According to HSE06 hybrid DFT, SrY4Ge3Si2O17 (space group P21/m, no. 11) has a formation energy of -2.92 eV/atom.